DFT results

Within DFT-HSE06, RuY6Sb2(10-10) (space group P-62m) (7.0 Å slab) is found to have a DOS near E_F (about ±0.2 eV) of 0.856 states/eV per atom.

Zn4Au2EuSrGe2 (space group Amm2) was studied in rev-vdW-DF2+U (remark: doubtful: it includes the strain energy of another functional's geometry), where its formation energy referenced to the I4mm phases of EuAuZn2Ge and SrAuZn2Ge equals -0.405 meV per atom.

GaRu4Y5 (space group P4/mmm) was studied in DFT-PBEsol, where its DOS near E_F (about ±0.4 eV) equals 0.701 states/eV per atom.

Within DFT-r2SCAN, Fe5Hf (space group F-43m) is found to have a lattice parameter a of 6.838 angstrom.

Within DFT-r2SCAN, Fe2Cs4O5 (space group C2/c) (remark: not the ground state) is found to have a lattice parameter a of 7.440 angstrom, a b of 18.20 angstrom and a c of 7.707 angstrom.

Within SevenNet-l3i5 (machine-learned potential), Sc on the Lu site in SnPdLu (space group P31m) (1 out of 9) is found to have a ΔE_sub of 0.16 eV.

Within DFT-r2SCAN, Cu2Y2Sr2SeSTe4 (space group Amm2) is found to have a median energy of optical transitions of 4.591 eV and a formation energy referenced to the Cmcm phases of SrYCuSeTe2 and SrYCuSTe2 of 0.553 meV per atom.

Within DFT-r2SCAN, Mo on the vanadium site in WV2 (space group Fd-3m) (1 out of 16) is found to have a ΔE_sub of 0.57 eV.